Calculated properties

formula & space group & theory & V/N [Å³ per atom] \\
\hline
Ti4NiCd2 & I4/mmm & r²SCAN & 17.0 \\